First-principles data

With HSE06, we obtain for AcCsF4 (No. 123) (+3% [001] uniaxial strain) a calculated smallest direct gap of 8.083 eV.